- tetragonal GaIr$_{2}$O$_{6}$ (P4$_{2}$/mnm): r2SCAN+Gutzwiller mass enhancement in the Gutzwiller approximation 1.07, Gutzwiller linear specific-heat coefficient γ per f.u. 10.1 mJ/(mol K²), RMS local magnetic moment along one axis on the most magnetic site (Gutzwiller approximation) 1.37 μ_B
- rhombohedral Ba$_{3}$Ni$_{7}$B$_{2}$ (R-3m): r2SCAN+Gutzwiller mass enhancement in the Gutzwiller approximation 1.02, Gutzwiller linear specific-heat coefficient γ per f.u. 8.9 mJ/(mol K²), RMS local magnetic moment along one axis on the most magnetic site (Gutzwiller approximation) 0.72 μ_B